Within DFT-PBEsol, the Ru-doped Σ5 (001) twist grain boundary of fcc Ir (1.35 solute atoms per nm²) (remark: the same calculation in r2SCAN missed its lab check) is found to have a solute segregation energy from its most stable site in bulk Ir to the most favourable segregation site (negative for exothermic segregation) of -0.04 eV.